We ran optB88-vdW//rev-vdW-DF2 on BH3* + F* → BH2* + HF* on Mo(321) predosed to 10.8 F per nm² (A = 1.11 nm²) (remark: the same calculation in rev-vdW-DF2 missed its lab check on clean surfaces' barriers) and found that its reverse activation barrier from the separately adsorbed products is 0.58 eV.
We ran r2SCAN with half a core hole on an O atom (neighbours Zn at 1.93 Å (which has 5 O), In at 2.10 Å (5 O), In at 2.14 Å (6 O)) in amorphous In-Zn oxide (In:Zn = 5:1) (defect-free, quenched sample 3, 1 eV broadening, energy scale calibrated to ZnO's measured peak) (remark: not checked against measurements; a learned potential made the glass) and found that its peak cross-section of the O K-edge absorption (1st of 2 peaks) is 1.16 Mb and its peak cross-section of the O K-edge absorption (2nd of 2 peaks) is 0.62 Mb.
When diffusion of interstitial Mg in V2N (P-31m) is calculated with r²SCAN, the Bader charge of Mg (at the transition state) is 1.47 e, the magnetic moment of Mg (at the transition state) is 0 μB, the relaxation volume (at the transition state) is 13.9 Å³, the shortest Mg-N distance (at the transition state) is 2.10 Å and the shortest Mg-V distance (at the transition state) is 2.17 Å.
When CHCHN on a NiSi(010) surface terminated by both Ni and Si atoms (indexed with b < a < c) is calculated with rev-vdW-DF2 (remark: this method missed its lab check), the formation energy (against CH4(g), NH3(g) and H2(g)) is 2.07 eV.